Calculated properties

Sc3CrO6 (space group R-3) | RPBE (remark: the highest polar mode's) | TO phonon at Γ 586 cm⁻¹